Computed values

DFT-LDA gives PdZrSrBaO6 (No. 216) (remark: doubtful: the cell and its end members may not have kept one structure) an alloy formation enthalpy from the Fm-3m parent compounds Ba2ZrPdO6 and Sr2ZrPdO6 of 4.112 meV/atom.